Ni3In (Pm-3m) by GGA-PBEsol → largest site-resolved magnetic moment 0.25 μB, saturation magnetization 0.16 T, magnitude of the spin polarisation P at the Fermi energy 63 %, energy of the lowest non-ferromagnetic order relative to the ferromagnetic state 5 meV per magnetic atom
cubic perovskite potassium vanadium trifluoride by r2SCAN+U → largest site-resolved magnetic moment 2.26 μB, saturation magnetization 0.00 T, energy of the lowest non-ferromagnetic order relative to the ferromagnetic state -36 meV per magnetic atom
MnNa2P2 (Ibam) by r²SCAN → largest site-resolved magnetic moment 2.17 μB, saturation magnetization 0.00 T, magnitude of the spin polarisation P at the Fermi energy 0.0 %, energy of the lowest non-ferromagnetic order relative to the ferromagnetic state -48 meV per magnetic atom
NaFe2OF5 (Imm2) by PBE+U → largest site-resolved magnetic moment 3.71 μB, saturation magnetization 0.00 T, energy of the lowest non-ferromagnetic order relative to the ferromagnetic state -273 meV per magnetic atom
Mn2O5RaY (P2221) by r²SCAN → largest site-resolved magnetic moment 3.46 μB, saturation magnetization 0.00 T, energy of the lowest non-ferromagnetic order relative to the ferromagnetic state -44 meV per magnetic atom
Ca2CoMnO6 (P21/c) by r2SCAN+U → largest site-resolved magnetic moment 2.64 μB, saturation magnetization 0.45 T, energy of the lowest non-ferromagnetic order relative to the ferromagnetic state 4 meV per magnetic atom
MnPd3O4 (Pm-3n) by r2SCAN+U → largest site-resolved magnetic moment 4.51 μB, saturation magnetization 0.00 T, magnitude of the spin polarisation P at the Fermi energy 0.0 %, energy of the lowest non-ferromagnetic order relative to the ferromagnetic state -15 meV per magnetic atom
Nb2Mo2Fe3 (P6/mmm) by GGA-PBE → largest site-resolved magnetic moment 1.30 μB, saturation magnetization 0.00 T, magnitude of the spin polarisation P at the Fermi energy 0.0 %, energy of the lowest non-ferromagnetic order relative to the ferromagnetic state -2 meV per magnetic atom